Calculated properties

Within DFT-r2SCAN, TlLuF6 (R-3) is found to have a formation energy of -3.1 eV atom⁻¹.
When Fe2GeO4 (Fd-3m) is measured, the density is 5.51 g/cm³ (brunogeierite, calculated from X-ray cell). Within r2SCAN+rVV10, spinel iron(II) orthogermanate is found to have a density of 5.65 g/cc, a ΔE vs. competing phases of 69 meV per atom, an E_coh per atom of 5.21 eV atom⁻¹ and a density of states at the Fermi energy of 0.51 per eV per atom.
Within r2SCAN+U, CoPO4·H2O (C2/c) (no spin) is found to have a density of 3.74 g/cc.
Within DFT-HSE06, CsTe2Y (R-3m) is found to have a calculated band gap of 1.9 eV.
AgCr2S4 (R3m) was studied in DFT-r2SCAN, where its formation energy equals -0.7 eV atom⁻¹.
Within DFT-r2SCAN, SrCdPF (P4/nmm) is found to have a total magnetic moment per atom of 0.0 μ_B/atom.
LaGaSi (I41md) was studied in DFT-r2SCAN, where its density equals 5.83 g/cc, its ΔE vs. competing phases equals -14 meV per atom, its E_coh per atom equals 4.62 eV atom⁻¹ and its density of states at the Fermi energy equals 0.27 per eV per atom.
Within r2SCAN+rVV10, ThOsI (P4/nmm) is found to have a density of 10.42 g/cc, a ΔE vs. competing phases of 291 meV per atom, an E_coh per atom of 6.05 eV atom⁻¹ and a density of states at the Fermi energy of 0.52 per eV per atom.
Within DFT-r2SCAN, TiNbN2 (R3m) is found to have a total magnetic moment per atom of 0.0 μ_B/atom.
When BCl3 (hexagonal, P63) is measured, the density is 1.8 g/cm³ (calculated from unit cell). Within r2SCAN+rVV10, boron(III) chloride (BCl3) (P63/m) is found to have a density of 1.96 g/cc and an E_coh per atom of 3.73 eV atom⁻¹.
Within DFT-r2SCAN, B4OsU (Cmmm) is found to have a calculated band gap of 0.0 eV.
octalithium plumbate (Li8PbO6) (R-3) was studied in DFT-PBE, where its total magnetic moment per atom equals 0.0 μ_B/atom.
Within DFT-r2SCAN, Mg3VO4 (P21/m) is found to have a total magnetic moment per atom of 0.0 μ_B/atom.
Within DFT-r2SCAN, AsMg3P (P-3m1) is found to have a formation energy of -0.8 eV atom⁻¹.
Within DFT-r2SCAN, Ge2LaZn (Cmcm) is found to have a formation energy of -0.6 eV atom⁻¹.
DyLi3S3 (P-31m) (compare: mixture) was studied in DFT (LDA) (remark: 4f levels left out), where its V0 (LDA) equals 17.87 Å³ per atom and its formation energy in the local density approximation equals -1.678 eV atom⁻¹.